DFT results

## ordered GeTe0.2Se0.8 (Pm, monoclinic)
r2SCAN meta-GGA results
cell volume per atom: 26 Å^3/atom

## Co4Hf3Si4 (Immm, orthorhombic)
r2SCAN meta-GGA results
cell volume per atom: 14 Å^3/atom

## Ba8Pd2Au3 (C2/m)
r2SCAN+rVV10 results
cell volume per atom: 43 Å^3/atom

## TlTi6B11 (R3m, rhombohedral)
r2SCAN meta-GGA results
cell volume per atom: 10 Å^3/atom